Computed values

RPBE on rescaled r2SCAN geometries run on scandium trialuminide (Pm-3m), Ar trapped at a vacancy of Al (remark: not checked against measurements; the small cell strains the interstitial, raising its energy) finished: log₁₀ c_v for 50% Ar trapping at 100 °C (c_v in vacancies per host atom) = -45.9, log₁₀ c_v for 50% Ar trapping at 400 °C (c_v in vacancies per host atom) = -25.4, log₁₀ c_v for 50% Ar trapping at 800 °C (c_v in vacancies per host atom) = -15.8
RPBE on rescaled r2SCAN geometries run on molybdenum (Im-3m), Ar trapped at a vacancy (remark: not checked against measurements) finished: log₁₀ c_v for 50% Ar trapping at 100 °C (c_v in vacancies per host atom) = -98.3, log₁₀ c_v for 50% Ar trapping at 400 °C (c_v in vacancies per host atom) = -54.7, log₁₀ c_v for 50% Ar trapping at 800 °C (c_v in vacancies per host atom) = -34.5